Calculated properties

Q: What does BEEF-vdW give for MgLa2HfO6(11-20) surface (space group R-3, rhombohedral) (5.7 Å film)?
A: The valence band maximum below the vacuum level is 5.8 eV.

Q: What does HSE06+D3 give for a sheet of Al2B4N5P (space group R3) (1 layer) (remark: doubtful)?
A: The valence band maximum below the vacuum level is 6.1 eV.

Q: What does r²SCAN give for the (001) surface of CrSbSe (space group P213) (6.3 Å film)?
A: The valence band maximum below the vacuum level is 4.9 eV.

Q: What does HSE06 give for ordered CdSe0.5Te0.5(110) surface (space group I-42d, tetragonal) (8.9 Å film)?
A: The valence band maximum below the vacuum level is 6.0 eV.

Q: What does rVV10 give for a two-dimensional (2D) nanosheet of SnHfSe3 (space group P21/m, monoclinic) (2 layers)?
A: The valence band maximum below the vacuum level is 5.0 eV.

Q: What does HSE06 give for CmCl3(10-10) surface (space group P63/m, hexagonal) (6.4 Å film)?
A: The valence band maximum below the vacuum level is 8.5 eV.

Q: What does LDA give for ordered Si0.5Ge0.5(001) surface (space group Pmma, orthorhombic) (16.6 Å film, hydrogen-capped)?
A: The valence band maximum below the vacuum level is 4.7 eV.

Task: estimate the r2SCAN+rVV10 result for the (100) surface of NaAlI4 (space group I-4) (10.7 Å film).
Answer: valence band maximum below the vacuum level 6.8 eV

Task: estimate the r²SCAN result for InGa4AsSb4(100) surface (space group Imm2, orthorhombic) (6.5 Å film).
Answer: valence band maximum below the vacuum level 4.9 eV

Task: estimate the PBEsol result for CsRbCaCl4(100) surface (space group I4mm, tetragonal) (8.0 Å film).
Answer: valence band maximum below the vacuum level 6.0 eV

Task: estimate the PBEsol result for Na2TiTeO6(11-20) surface (space group R-3, rhombohedral) (8.1 Å film).
Answer: valence band maximum below the vacuum level 6.7 eV

Q: What does HLE16 give for a two-dimensional (2D) nanosheet of AlPS4 (space group C2/m, monoclinic) (1 layer)?
A: The valence band maximum below the vacuum level is 7.9 eV.

Q: What does HSE06 give for Mg3Se2Te(010) surface (space group Cc, monoclinic) (19.4 Å film)?
A: The valence band maximum below the vacuum level is 6.6 eV.

Task: estimate the r²SCAN result for the (010) surface of YNbO4 (space group P2/c) (10.8 Å film).
Answer: valence band maximum below the vacuum level 7.3 eV

Task: estimate the PBEsol result for the (010) surface of Zr2N2O (space group C2/m) (8.5 Å film).
Answer: valence band maximum below the vacuum level 4.6 eV

Task: estimate the MS-PBEl result for a two-dimensional (2D) nanosheet of LaH2I (space group P-3m1, trigonal) (2 layers).
Answer: valence band maximum below the vacuum level 6.2 eV